Calculated properties

Calculations on interstitial Te inside the layer in free-standing monolayer 2H-MoTe2 with dielectric-dependent range-separated hybrid r2SCAN (remark: the defect holds the carrier little better than the perfect sheet does; the same atoms are lower as another defect; an unsure charge correction; such values missed their lab check) yield a transition level above valence band (-1/-2) of 2.13 eV, a transition level below conduction band (-1/-2) of -0.23 eV and a transition level relative to the vacuum level (-1/-2) of -3.27 eV.
With r2SCAN with HSE06 band edges, we obtain for a F interstitial defect (F_{i}) in β-Ga2O3 [C2/m] (remark: a lower state may be missing; the guest may have taken a host atom's site; a charge may not be stable; an unsure finite-size correction; the carriers may be the host's own; the host's gap may be too narrow; the carriers probably lie mostly on the host's atoms) a transition level above valence band (+3/+2) of 0.27 eV and a transition level below conduction band (+3/+2) of 3.93 eV.
With r2SCAN with HSE06 band edges + a hydrogenic model with r2SCAN's band mass, we obtain for interstitial As in FeSi-type RuSi [P213] (remark: an unsure finite-size correction; not converged with the cell's size; a lower state may be missing; spin-orbit coupling matters here, and is left out; a level near a band edge may be too shallow; the guest may have taken a host atom's site; this method missed its lab check) a transition level above valence band (+1/0) of 0.73 eV and a transition level below conduction band (+1/0) of 0.01 eV.
Calculations on Sb on N's site in β-Si3N4 [P63/m] (on the N site with 3 Si neighbours at a mean 1.74 Å, net spin 1 μB at charge -1 and 0 μB at charge -2, in a metastable form at charge -2) with DFT-r2SCAN (remark: it has rearranged away from the named sites; one charge is never the lowest (negative U); this method missed its lab check) yield a transition level above valence band (-1/-2) of 4.00 eV and a transition level below conduction band (-1/-2) of 0.99 eV.
With DFT-r2SCAN, we obtain for a vacancy of As next to a vacancy of Ga in zinc-blende GaAs [F-43m] (in its lowest form at each charge) a transition level above valence band (0/-2) of 0.48 eV, a pressure coefficient of the transition level's height above the valence band (0/-2) of -79 meV/GPa and a pressure coefficient of the transition level's depth below the conduction band (0/-2) of 189 meV/GPa.
With DD-PBE0 on r2SCAN geometries, we obtain for an Ga atom inserted into amorphous Al2O3 (mean over cells' lowest sites) (remark: not checked against measurements; a learned potential made the glass) a transition level above valence band (+3/+1) of 3.87 eV.
Calculations on a Li-for-Mg substitution next to an O vacancy (Li_{Mg}–V_{O}) in periclase (MgO) (in its lowest form at each charge) with DFT-r2SCAN (remark: not checked against measurements) yield a transition level above valence band (+1/0) of 2.45 eV, a pressure coefficient of the transition level's height above the valence band (+1/0) of -12 meV/GPa and a pressure coefficient of the transition level's depth below the conduction band (+1/0) of 74 meV/GPa.
With G0W0@r2SCAN + r2SCAN relaxation energies, we obtain for Sb on Y's site in rhombohedral YOF [R-3m] (remark: the host's gap may be too narrow; not converged with the cell's size; not checked against measurements) a transition level above valence band (+2/0) of 2.77 eV.
Calculations on a substitutional N dopant next to a single vacancy (N_{Si}–V_{Si}) in diamond cubic Si (net spin 1 μB at charge 0 and 0 μB at charge -1) with HISS (remark: the spin is unsure; this method missed its lab check) yield a transition level above valence band (0/-1) of 1.15 eV and a transition level below conduction band (0/-1) of 0.28 eV.
With DD-r2SCAN, we obtain for a Cd-for-Ga substitution next to a Si-for-Ga substitution (Cd_{Ga}–Si_{Ga}) in wurtzite GaN [P63mc] (net spin 1 μB at charge +1 and 0 μB at charge 0) a transition level above valence band (+1/0) of 0.36 eV and a transition level below conduction band (+1/0) of 3.33 eV.
Calculations on a Rh-for-Hf substitution (Rh_{Hf}) in ordered Hf0.5Zr0.5O2 [Pc] (an ordered alloy, in its lowest form at each charge) with DFT-HSE06 (remark: not checked against measurements) yield a transition level above valence band (0/-1) of 1.91 eV, a pressure coefficient of the transition level's height above the valence band (0/-1) of 11 meV/GPa and a pressure coefficient of the transition level's depth below the conduction band (0/-1) of 0 meV/GPa.
With HSE06 + a hydrogenic model with r2SCAN's band mass, we obtain for a Li interstitial defect (Li_{i}) in ordered Ge0.25Si0.75 [P-4m2] (an ordered alloy) (remark: a lower state may be missing; this method missed its lab check) a transition level above valence band (+1/0) of 0.90 eV and a transition level below conduction band (+1/0) of 0.03 eV.